a-InGaZnO4, Zn atom (bonded to 4 O; to 5 O without the defect; 3.06 Å from the defect) at an O vacancy (charge +2; the missing O was bonded to 2 In and 1 Ga; nearest metals Ga at 2.4 Å, In at 2.5 Å, In at 2.5 Å, Ga at 3.0 Å and Zn at 3.1 Å)
functional: HSE06 on r2SCAN geometries
remark: such values missed their lab check; a learned potential made the glass
C_Q(⁶⁷Zn): 31.4 MHz